CaTm$_2$O$_4$ (#227) (temperature: 600, mass of: Ca, mass: 167.0) was studied in Boltzmann equation in r2SCAN, with Ca's mass set to 167, where its share of the lattice thermal conductivity that is tunnelling between modes at 600 K by the Boltzmann equation in r2SCAN, with one element's mass changed equals 7.21 %, its share of the heat-carrying phonons' scattering that is by four-phonon collisions at 600 K by the Boltzmann equation in r2SCAN, with one element's mass changed equals 6.6 %, its free path beyond which half of the heat is carried at 600 K by the Boltzmann equation in r2SCAN, with one element's mass changed equals 69.5 nm, its lattice thermal conductivity along a at 600 K by the Boltzmann equation in r2SCAN, with one element's mass changed equals 6.84 W/(m K), its lattice thermal conductivity along b at 600 K by the Boltzmann equation in r2SCAN, with one element's mass changed equals 6.84 W/(m K) and its lattice thermal conductivity along c at 600 K by the Boltzmann equation in r2SCAN, with one element's mass changed equals 6.84 W/(m K).